{"formula": "CrTi2S6", "sg": "No. 12", "case": "for T = 600 K", "xc": "r2SCAN+rVV10", "remark": "metallic, and in good metals electrons carry most of the heat; the lattice part leaves out scattering by electrons, so may be too high", "lattice thermal conductivity [W/(m K)]": 4.7, "isotopically pure lattice thermal conductivity [W/(m K)]": 4.7, "lattice thermal conductivity in 100 nm grains [W/(m K)]": 3.5, "lattice thermal diffusivity [mm²/s]": 2.2, "isochoric heat capacity [MJ/(m³ K)]": 2.10, "heat capacity weighted anharmonic linewidth percent of frequency": 3.9}
{"formula": "pyrite-type SnO2", "sg": "Pa-3", "case": "at 600 K", "xc": "r2SCAN meta-GGA", "lattice thermal conductivity [W/(m K)]": 9.2, "isotopically pure lattice thermal conductivity [W/(m K)]": 9.4, "lattice thermal conductivity in 100 nm grains [W/(m K)]": 6.6, "lattice thermal diffusivity [mm²/s]": 2.7, "isochoric heat capacity [MJ/(m³ K)]": 3.44, "heat capacity weighted anharmonic linewidth percent of frequency": 2.3}
{"formula": "MnGa2WO8", "sg": "No. 65", "case": "for T = 300 K", "xc": "r2SCAN+U", "lattice thermal conductivity [W/(m K)]": 8.0, "isotopically pure lattice thermal conductivity [W/(m K)]": 8.0, "lattice thermal conductivity in 100 nm grains [W/(m K)]": 5.8, "lattice thermal diffusivity [mm²/s]": 2.7, "isochoric heat capacity [MJ/(m³ K)]": 2.96, "heat capacity weighted anharmonic linewidth percent of frequency": 2.7}
{"formula": "CrP2O8", "sg": "No. 15", "case": "for T = 600 K", "xc": "r2SCAN meta-GGA", "lattice thermal conductivity (a) [W/(m K)]": 4.2, "lattice thermal conductivity (b) [W/(m K)]": 2.9, "lattice thermal conductivity (c) [W/(m K)]": 2.0}
{"formula": "CdSb2", "sg": "No. 98", "case": "for T = 300 K", "xc": "r2SCAN+rVV10", "lattice thermal conductivity [W/(m K)]": 1.7, "isotopically pure lattice thermal conductivity [W/(m K)]": 1.8, "lattice thermal conductivity in 100 nm grains [W/(m K)]": 1.1, "lattice thermal diffusivity [mm²/s]": 1.4, "isochoric heat capacity [MJ/(m³ K)]": 1.28, "heat capacity weighted anharmonic linewidth percent of frequency": 3.1}
{"formula": "SrLa2Se4", "sg": "No. 122", "case": "for T = 600 K", "xc": "r2SCAN+rVV10", "lattice thermal conductivity (a) [W/(m K)]": 0.99, "lattice thermal conductivity (b) [W/(m K)]": 0.99, "lattice thermal conductivity (c) [W/(m K)]": 1.0}
{"formula": "La2Be2GeO7", "sg": "P-421m", "case": "at 600 K", "xc": "r2SCAN meta-GGA", "lattice thermal conductivity (a) [W/(m K)]": 3.5, "lattice thermal conductivity (b) [W/(m K)]": 3.5, "lattice thermal conductivity (c) [W/(m K)]": 3.5}
{"formula": "Sr2SnO2Se2", "sg": "No. 12", "case": "for T = 600 K", "xc": "r2SCAN meta-GGA", "lattice thermal conductivity (a) [W/(m K)]": 1.9, "lattice thermal conductivity (b) [W/(m K)]": 2.1, "lattice thermal conductivity (c) [W/(m K)]": 1.4}
{"formula": "tetragonal TlInSe2", "sg": "No. 140", "case": "for T = 300 K", "xc": "r2SCAN+rVV10", "lattice thermal conductivity (a) [W/(m K)]": 0.39, "lattice thermal conductivity (b) [W/(m K)]": 0.39, "lattice thermal conductivity (c) [W/(m K)]": 1.4}
{"formula": "Cu2BeGeTe4", "sg": "No. 82", "case": "for T = 600 K", "xc": "r2SCAN+rVV10", "lattice thermal conductivity [W/(m K)]": 5.5, "isotopically pure lattice thermal conductivity [W/(m K)]": 5.6, "lattice thermal conductivity in 100 nm grains [W/(m K)]": 2.9, "lattice thermal diffusivity [mm²/s]": 3.4, "isochoric heat capacity [MJ/(m³ K)]": 1.61, "heat capacity weighted anharmonic linewidth percent of frequency": 3.1}
{"formula": "SnIrS", "sg": "No. 14", "case": "for T = 300 K", "xc": "r2SCAN meta-GGA", "lattice thermal conductivity [W/(m K)]": 10, "isotopically pure lattice thermal conductivity [W/(m K)]": 10, "lattice thermal conductivity in 100 nm grains [W/(m K)]": 5.1, "lattice thermal diffusivity [mm²/s]": 5.0, "isochoric heat capacity [MJ/(m³ K)]": 2.01, "heat capacity weighted anharmonic linewidth percent of frequency": 0.57}
{"formula": "gamma-PdCl2", "sg": "No. 14", "case": "for T = 600 K", "xc": "r2SCAN+rVV10", "lattice thermal conductivity [W/(m K)]": 2.3, "isotopically pure lattice thermal conductivity [W/(m K)]": 2.3, "lattice thermal conductivity in 100 nm grains [W/(m K)]": 2.0, "lattice thermal diffusivity [mm²/s]": 1.2, "isochoric heat capacity [MJ/(m³ K)]": 1.87, "heat capacity weighted anharmonic linewidth percent of frequency": 3.1}
{"formula": "sulvanite (Cu3VS4)", "case": "for T = 300 K", "xc": "r2SCAN meta-GGA", "lattice thermal conductivity [W/(m K)]": 8.6, "isotopically pure lattice thermal conductivity [W/(m K)]": 8.7, "lattice thermal conductivity in 100 nm grains [W/(m K)]": 3.6, "lattice thermal diffusivity [mm²/s]": 4.6, "isochoric heat capacity [MJ/(m³ K)]": 1.88, "heat capacity weighted anharmonic linewidth percent of frequency": 1.7}
{"formula": "LaAlIrO6", "sg": "No. 163", "case": "for T = 600 K", "xc": "r2SCAN meta-GGA", "lattice thermal conductivity (a) [W/(m K)]": 2.7, "lattice thermal conductivity (b) [W/(m K)]": 2.7, "lattice thermal conductivity (c) [W/(m K)]": 2.2}
{"formula": "SrGaAs", "sg": "Pnma", "case": "at 600 K", "xc": "r2SCAN+rVV10", "remark": "metallic, and in good metals electrons carry most of the heat; the lattice part leaves out scattering by electrons, so may be too high", "lattice thermal conductivity (a) [W/(m K)]": 1.4, "lattice thermal conductivity (b) [W/(m K)]": 2.1, "lattice thermal conductivity (c) [W/(m K)]": 1.2}
{"formula": "MgCoFe4O8", "sg": "R3m", "case": "at 600 K", "xc": "r2SCAN+U", "lattice thermal conductivity (a) [W/(m K)]": 8.7, "lattice thermal conductivity (b) [W/(m K)]": 8.7, "lattice thermal conductivity (c) [W/(m K)]": 8.0}
{"formula": "MoO3", "sg": "No. 33", "case": "for T = 600 K", "xc": "r2SCAN meta-GGA", "lattice thermal conductivity [W/(m K)]": 2.9, "isotopically pure lattice thermal conductivity [W/(m K)]": 2.9, "lattice thermal conductivity in 100 nm grains [W/(m K)]": 2.8, "lattice thermal diffusivity [mm²/s]": 1.1, "isochoric heat capacity [MJ/(m³ K)]": 2.75, "heat capacity weighted anharmonic linewidth percent of frequency": 5.0}
{"formula": "SiTe", "sg": "No. 36", "case": "for T = 600 K", "xc": "r2SCAN+rVV10", "lattice thermal conductivity (a) [W/(m K)]": 6.1, "lattice thermal conductivity (b) [W/(m K)]": 0.76, "lattice thermal conductivity (c) [W/(m K)]": 6.3}
{"formula": "Mg2CoTa2O8", "sg": "No. 15", "case": "for T = 600 K", "xc": "r2SCAN+U", "lattice thermal conductivity [W/(m K)]": 2.8, "isotopically pure lattice thermal conductivity [W/(m K)]": 2.8, "lattice thermal conductivity in 100 nm grains [W/(m K)]": 2.4, "lattice thermal diffusivity [mm²/s]": 0.82, "isochoric heat capacity [MJ/(m³ K)]": 3.43, "heat capacity weighted anharmonic linewidth percent of frequency": 3.9}
{"formula": "NdYb3S6", "sg": "No. 11", "case": "for T = 300 K", "xc": "r2SCAN+rVV10", "remark": "metallic, and in good metals electrons carry most of the heat; the lattice part leaves out scattering by electrons, so may be too high", "lattice thermal conductivity [W/(m K)]": 3.4, "isotopically pure lattice thermal conductivity [W/(m K)]": 3.4, "lattice thermal conductivity in 100 nm grains [W/(m K)]": 2.3, "lattice thermal diffusivity [mm²/s]": 2.0, "isochoric heat capacity [MJ/(m³ K)]": 1.70, "heat capacity weighted anharmonic linewidth percent of frequency": 1.3}
{"formula": "RuAsO4", "sg": "I41md", "case": "at 600 K", "xc": "r2SCAN meta-GGA", "lattice thermal conductivity [W/(m K)]": 6.2, "isotopically pure lattice thermal conductivity [W/(m K)]": 6.2, "lattice thermal conductivity in 100 nm grains [W/(m K)]": 4.9, "lattice thermal diffusivity [mm²/s]": 1.7, "isochoric heat capacity [MJ/(m³ K)]": 3.75, "heat capacity weighted anharmonic linewidth percent of frequency": 3.4}
{"formula": "β-ReCl4", "sg": "No. 13", "case": "for T = 300 K", "xc": "r2SCAN+rVV10", "lattice thermal conductivity (a) [W/(m K)]": 2.0, "lattice thermal conductivity (b) [W/(m K)]": 0.48, "lattice thermal conductivity (c) [W/(m K)]": 0.60}
{"formula": "RbCdPO4", "sg": "No. 11", "case": "for T = 300 K", "xc": "r2SCAN meta-GGA", "lattice thermal conductivity (a) [W/(m K)]": 1.2, "lattice thermal conductivity (b) [W/(m K)]": 1.5, "lattice thermal conductivity (c) [W/(m K)]": 0.96}
{"formula": "cuprite Cu2O", "case": "for T = 300 K", "xc": "r2SCAN meta-GGA", "lattice thermal conductivity [W/(m K)]": 3.8, "isotopically pure lattice thermal conductivity [W/(m K)]": 3.9, "lattice thermal conductivity in 100 nm grains [W/(m K)]": 3.4, "lattice thermal diffusivity [mm²/s]": 1.4, "isochoric heat capacity [MJ/(m³ K)]": 2.67, "heat capacity weighted anharmonic linewidth percent of frequency": 3.5, "experiment": "thermal conductivity = 0.0558 W/(cm K) (299.6 K, 99.96% pure, large single crystal)"}